{"compound": "cubic perovskite BZO", "system": "In_Ba defect, substitution level 1/7", "method": "MACE-MPA-0 (machine-learned potential)", "energy of substitution [eV]": 4.83}